First-principles data

RbCsF4 (C2/m, No. 12) / PET-MAD-S 1.6 (machine-learned potential) / energy relative to the Cmmm order: -8.313 meV/atom